Computed values

Pb3Sn2S5 (C2/m) | AM05 (remark: doubtful: it includes the strain energy of another functional's geometry) | formation energy from the elements: -0.4 eV atom⁻¹